Formula & Symmetry & Case & Theory & Remark & Result \\
\hline
orthorhombic AgNCO & #63 & neutral native Ag interstitial, supercell size: 32 atoms, reference: pure elements & HSE06+D3(BJ) & doubtful: it includes the strain energy of another functional's geometry & ΔE$_f$ 2.77 eV \\
hexagonal BaNi$_2$Ge & #194 & substitutional Si on the Ge site, 1 in every 8 substituted & HSE & - & density of states N(E) averaged over approximately E$_F$ ± 0.4 eV 0.508 states/eV per atom \\